Computed values

We ran r2SCAN on a neutral missing phosphorus atom (VP) in tetragonal ordered Hf0.5Ti1.5P (I4mm, #107) (site 2a at 0 0 0.81, P-rich) and found that its unrelaxed defect formation energy is 5.31 eV.